Calculated properties

## Zr5TaGe4 [P4/m], Si substituting for Ge, 1 in 12
optB88-vdW results
density of states within about 0.4 eV of the Fermi level: 0.640 states/eV per atom